* CaZn2Sb2 (space group P-3m1), at 300 K: r2SCAN+rVV10 cubic forces at classical thermal displacements percent of harmonic 25, four phonon percent of heat carrying phonons scattering 18, tunnelling percent of conductivity 5
* Ga₂Te₂S (space group Cc, monoclinic), at a temperature of 300 K: r2SCAN+rVV10 lattice thermal conductivity 2.1 W/(m K), isotopically pure lattice thermal conductivity 2.2 W/(m K), lattice thermal conductivity in 100 nm grains 1.3 W/(m K), lattice thermal diffusivity 1.6 mm²/s, isochoric heat capacity 1.36 MJ/(m³ K), heat capacity weighted anharmonic linewidth percent of frequency 1.7